Within r2SCAN, an In atom occupying a B lattice site in BN [#216] (neutral) is found to have an In self-force constant (same in all directions) of 41.3 eV/Å².
Within r2SCAN, an In atom occupying a B lattice site in zincblende BAs (neutral) is found to have an In self-force constant (same in all directions) of 17.9 eV/Å².
Within r2SCAN, an In atom occupying a C lattice site in β-SiC (charge +2, 3 unpaired electrons) is found to have an In self-force constant (same in all directions) of 17.2 eV/Å².
Within PBEsol, an In atom occupying an Al lattice site in alpha-Al<sub>2</sub>O<sub>3</sub> [#167] (charge -2, In relaxed off the site) is found to have a smallest eigenvalue of the on-site force-constant matrix of In of 7.3 eV/Å², an on-site force constant of In along the intermediate principal axis of 18.0 eV/Å² and an on-site force constant of In along the stiffest direction of 18.0 eV/Å².
An In substitutional in cubic diamond (C) (charge -1) was studied in r2SCAN, where its In self-force constant (same in all directions) equals 47.5 eV/Å².
In on Ga's site in wurtzite GaN [P63mc] (neutral) was studied in PBEsol, where its smallest eigenvalue of the on-site force-constant matrix of In equals 17.9 eV/Å², its on-site force constant of In along the intermediate principal axis equals 18.8 eV/Å² and its on-site force constant of In along the stiffest direction equals 18.8 eV/Å².
An In atom occupying a Be lattice site in wurtzite BeO (charge +1) was studied in HSE06 (remark: from a small supercell, whose images affect the defect strongly), where its smallest eigenvalue of the on-site force-constant matrix of In equals 28.8 eV/Å², its on-site force constant of In along the intermediate principal axis equals 31.0 eV/Å² and its on-site force constant of In along the stiffest direction equals 31.0 eV/Å².
bixbyite In<sub>2</sub>O<sub>3</sub> [#206] (S6-symmetric In site) was studied in r2SCAN, where its smallest eigenvalue of the on-site force-constant matrix of In equals 10.5 eV/Å², its on-site force constant of In along the intermediate principal axis equals 19.1 eV/Å² and its on-site force constant of In along the stiffest direction equals 19.1 eV/Å².
Within PBEsol, In on Ge's site in zinc-blende GeSi [F-43m] (ordered model, charge -1) is found to have an In self-force constant (same in all directions) of 10.4 eV/Å².